First-principles data

Formula; Symmetry; System; Functional; Calculated band gap [eV]; experimental value
AuNiPdSn; P3m1; -3% biaxial strain in the (11-20) plane; PBEsol; 0.00; -
AlPO4; I-4; -0.75% biaxial strain in the (001) plane; r²SCAN; 6.53; unstrained AlPO4 (phase not stated): optical gap 8.1 eV
orthorhombic CoLaO₂Se; Pmm2; -; r²SCAN; 0.00; -
Ti2CS2; I4/mmm; +0.5% biaxial strain in the (001) plane; PBE+D3(BJ); 0.00; -